Calculated properties

Task: estimate the r2SCAN+rVV10 result for YLa2O3 in P-3m1.
Answer: volumetric mass density 7.27 g/cm³, energy above the lowest-energy combination of other phases 41 meV atom⁻¹, E_coh 6.72 eV/atom and density of states at the Fermi energy 0.47 per eV per atom

Q: What does r²SCAN give for Mo4SiB4 in C2 (no spin)?
A: The volumetric mass density is 8.01 g/cm³, the E_coh is 6.18 eV/atom and the density of states at the Fermi energy is 0.331 per eV per atom.

Task: estimate the r²SCAN result for Hf2N2Po in P2_1/c.
Answer: volumetric mass density 10.40 g/cm³ and E_coh 6.38 eV/atom

Task: estimate the r²SCAN result for SnMg3Li2P4 in P-42m.
Answer: volumetric mass density 2.60 g/cm³, energy above the lowest-energy combination of other phases 30 meV atom⁻¹ and E_coh 3.19 eV/atom

Q: What does r2SCAN+rVV10 give for MgBiBa2O6 in Fm-3m?
A: The volumetric mass density is 6.99 g/cm³, the energy above the lowest-energy combination of other phases is 68 meV atom⁻¹, the E_coh is 4.85 eV/atom and the density of states at the Fermi energy is 0.54 per eV per atom.

Q: What does r²SCAN give for Sr3Sb2O in P-62m?
A: The volumetric mass density is 4.93 g/cm³, the energy above the lowest-energy combination of other phases is 134 meV atom⁻¹ and the E_coh is 3.85 eV/atom.

Q: What does r²SCAN give for Ti2Mn3N5 in I4/mmm?
A: The volumetric mass density is 5.82 g/cm³, the energy above the lowest-energy combination of other phases is 25 meV atom⁻¹, the E_coh is 5.41 eV/atom and the density of states at the Fermi energy is 0.33 per eV per atom.

Task: estimate the rev-vdW-DF2 result for As2Te2S in R-3m.
Answer: volumetric mass density 5.66 g/cm³ and energy above the lowest-energy combination of other phases -3 meV atom⁻¹

Task: estimate the r²SCAN result for HfTe3O8 in Ia-3.
Answer: volumetric mass density 6.25 g/cm³, energy above the lowest-energy combination of other phases -26 meV atom⁻¹ and E_coh 4.77 eV/atom

Q: What does r²SCAN give for CoIr2 in P63/mmc?
A: The volumetric mass density is 18.47 g/cm³, the energy above the lowest-energy combination of other phases is 15 meV atom⁻¹, the E_coh is 6.31 eV/atom and the density of states at the Fermi energy is 0.74 per eV per atom.

Q: What does r²SCAN give for Pd5Fe2Tc in I4/mmm?
A: The volumetric mass density is 10.73 g/cm³, the energy above the lowest-energy combination of other phases is 159 meV atom⁻¹, the E_coh is 4.50 eV/atom and the density of states at the Fermi energy is 0.70 per eV per atom.

Task: estimate the r²SCAN result for Lu2GdCs3O6 in P6_3/mcm.
Answer: volumetric mass density 7.66 g/cm³, energy above the lowest-energy combination of other phases 5 meV atom⁻¹ and E_coh 5.49 eV/atom

Task: estimate the r2SCAN+D4 result for ScGeH3CO3 in R-3.
Answer: volumetric mass density 2.56 g/cm³ and energy above the lowest-energy combination of other phases 67 meV atom⁻¹

Q: What does r²SCAN give for CdMg2S3 in Cmc2_1?
A: The volumetric mass density is 3.02 g/cm³, the energy above the lowest-energy combination of other phases is 15 meV atom⁻¹ and the E_coh is 3.60 eV/atom.

Task: estimate the r2SCAN+D4 result for Nb2S in Cmcm.
Answer: volumetric mass density 7.24 g/cm³, energy above the lowest-energy combination of other phases 17 meV atom⁻¹ and density of states at the Fermi energy 0.37 per eV per atom

Q: What does r²SCAN give for B3AsP2 in Cmc2_1?
A: The volumetric mass density is 3.81 g/cm³, the energy above the lowest-energy combination of other phases is 24 meV atom⁻¹ and the E_coh is 5.04 eV/atom.

Q: What does r2SCAN+rVV10 give for ZrCs2O3 in Cmme?
A: The volumetric mass density is 4.40 g/cm³ and the E_coh is 5.30 eV/atom.
When ZrCs2O3 (orthorhombic, Cmcm) is measured, the density is 5.2 g/cm³ (theoretical (X-ray) density).

Q: What does r²SCAN give for SrBON in P21/c?
A: The volumetric mass density is 4.17 g/cm³, the energy above the lowest-energy combination of other phases is 0 meV atom⁻¹ and the E_coh is 6.08 eV/atom.

Q: What does r2SCAN+rVV10 give for NaLa2Sb2Se2I in P4/nmm?
A: The volumetric mass density is 6.02 g/cm³, the E_coh is 4.41 eV/atom and the density of states at the Fermi energy is 0.066 per eV per atom.

Q: What does r2SCAN+rVV10 give for V2O11S2 in R32?
A: The volumetric mass density is 3.29 g/cm³, the energy above the lowest-energy combination of other phases is 65 meV atom⁻¹ and the E_coh is 4.99 eV/atom.

Q: What does r2SCAN+rVV10 give for Mg2Ca7Sb2Te6 in P-3m1?
A: The volumetric mass density is 4.19 g/cm³, the energy above the lowest-energy combination of other phases is 39 meV atom⁻¹ and the E_coh is 3.92 eV/atom.

Q: What does r2SCAN+rVV10 give for Sc36NaAs32Te8 in P3m1?
A: The volumetric mass density is 4.88 g/cm³, the energy above the lowest-energy combination of other phases is 31 meV atom⁻¹, the E_coh is 5.04 eV/atom and the density of states at the Fermi energy is 0.16 per eV per atom.

Q: What does HSE give for CuTbTeS in P2_1/c?
A: The volumetric mass density is 7.30 g/cm³ and the energy above the lowest-energy combination of other phases is 29 meV atom⁻¹.

Task: estimate the r²SCAN result for TaTmO4 in P2/c.
Answer: volumetric mass density 9.67 g/cm³